a-InGaZnO4, Zn atom (bonded to 5 O; to 6 O without the defect; 3.79 Å from the defect) at an O vacancy (charge +2; the missing O was bonded to 2 Ga and 1 Zn; nearest metals Zn at 1.6 Å, Ga at 2.3 Å, Ga at 2.3 Å, Ga at 2.6 Å and Ga at 3.2 Å) by r2SCAN (remark: such values missed their lab check; a learned potential made the glass; the sign means little, as η is near 1) → C_Q(⁶⁷Zn) 17.8 MHz, electric field gradient asymmetry parameter 0.97